Computed values

* monoclinic SrLaAgSe3(1 0 0) slab (P2_1/m), 7.6 Å film: DFT-PBEsol calculated band gap 1.23 eV